crystal & system & method & remark & result \\
\hline
unsupported (001) nanosheet comprising 5 cationic layers of antipolar Pbca-ZrO$_{2}$ & indexed with a = 10.1 Å, b = 5.3 Å, c = 5.1 Å, no adsorbates & r2SCAN+rVV10 & the same calculation in HSE06 missed its lab check; the k-mesh can miss a band edge & ionization energy from the bulk VBM averaged over both surfaces 7.25 eV \\
a free-standing (111) film of 5 cation layers cut from monoclinic (P21/c) HfO2 & with 1 × (O replaced by 2 F) on each face per 49 Å² cell & one-shot HSE06 on r2SCAN+rVV10 orbitals and geometries & this method missed its lab check; the k-mesh can miss a band edge & ionization energy from the bulk VBM averaged over both surfaces 8.77 eV \\
unsupported (100) nanosheet comprising 6 cationic layers of antipolar Pbca-Hf$_{0.5}$Zr$_{0.5}$O$_{2}$ & bare 2×1 slab, Hf and Zr on alternating cation planes, indices based on a 10.0 × 5.2 × 5.1 Å unit cell & r2SCAN+rVV10 & not checked against measurements; the k-mesh can miss a band edge & ionisation potential averaged over the two faces 8.07 eV; electron affinity χ (two-surface average) 3.91 eV; calculated band gap (counting any surface states) 4.2 eV \\